Crystal, Space group, Case, Method, Remark, Result
Ba1 Ga3 Pt1, I4mm, -, r2SCAN meta-GGA, -, N(E) within ~0.2 eV of EF 0.449 states/eV per atom
Au1 Ta1, P4/nmm, -, PET-OMAD-S (machine-learned potential), without LO-TO splitting, highest Γ-point phonon frequency 175 cm^-1
Cd1 Hg2 Te4 Zn1, R3m, -, PBE0, -, computed Eg (direct) 1.161 eV
As1 Bi2 S1, R-3m, -, r2SCAN meta-GGA, -, elastic stiffness constant C44 26.93 GPa
Co1 O6 Sr3, C2/m, with the lattice vectors of Ba3CoO6, r2SCAN+rVV10, -, N(E) within ~0.2 eV of EF 0.490 states/eV per atom; spin polarization near EF -99.77 %; largest local spin magnetic moment μ_spin 1.720 μB
C4 Sc4 Zr1, I4/m, -, SevenNet-0 (machine-learned potential), -, Hill-averaged shear modulus GH 68.09 GPa; Young's modulus E in the Hill approximation 175.3 GPa; elastic stiffness constant C11 242.9 GPa; elastic stiffness constant C12 66.71 GPa; elastic stiffness constant C13 88.95 GPa; elastic stiffness constant C33 266.5 GPa
Ca4S3Se, P4/mmm, at 1 GPa, DFT (PBEsol), -, low-frequency dielectric constant 11.7
W3SnSe4Te4, Pmm2, -, rVV10, -, bulk elastic modulus 37 GPa
ScRh2Ag, P4/mmm, -, r2SCAN meta-GGA, -, volume 15.6 A^3/atom
Al1 Cu2 Mg8 Zn1, P422, -, DFT (PBEsol), -, ΔHf -0.06 eV per atom
ordered Sn0.5Ge0.5S2, I-4, (100) plane strained biaxially by +4.5%, DFT (PBEsol), -, volume 27.2 A^3/atom
As2 Li1 Sb1, I-42d, -, r2SCAN+D3(BJ), -, computed bandgap energy 0.90 eV
Ca1 Lu1 S2, P4/mmm, -, DFT-LDA, -, volume 19.5 A^3/atom
Ni1 V1, P4/mmm, -, rMS-RPBEl, -, ΔHf -0.21 eV per atom
In5GaSb6, P-4m2, -, DFT (PBEsol), doubtful, κL along the c axis at 300 K 7.173 W/(m K)
C1 Ge5, P-6m2, -, DFT (PBEsol), -, N(E) within ~0.4 eV of EF 0.176 states/eV per atom
Pd3Hf, Pm-3m, -, HSE06 hybrid DFT, -, computed bandgap energy 0.00 eV
Cd1 Li1 Na1 O2, C2/m, "(001) biaxial strain, ε∥ = +2.25%, ε⊥ = 0", r2SCAN meta-GGA, -, computed bandgap energy 1.45 eV
Ag2 Au1 Cu2, Cm, -, DFT (PBEsol), -, bulk elastic modulus 146 GPa
Ga3 In2 P4 Sb1, R3m, "(0001) biaxial strain, ε∥ = +1.6%, ε⊥ = 0", DFT (PBEsol), -, computed bandgap energy 0.00 eV
ordered GaTe0.5S0.5, P-3m1, -, r2SCAN+D3(BJ), -, unit-cell edge length a 3.841 Å; unit-cell parameter c 16.15 Å; mass density 4.814 g/cc; average nearest-neighbor distance ⟨dNN⟩ 2.461 Å; smallest first-neighbour distance of sulfur 2.408 Å; longest center-to-vertex distance in the S coordination polyhedron 2.408 Å
Cd1 Fe1 Sn1, P4/nmm, -, rVV10, -, total magnetic moment per atom 0.00 Bohr magnetons per atom
Li3H2F, P-3m1, -, r2SCAN meta-GGA, -, electron effective mass 0.52 m0
Al1 Cd1 Ga1 S2 Se1 Te1, P1, -, rVV10, -, computed bandgap energy 1.31 eV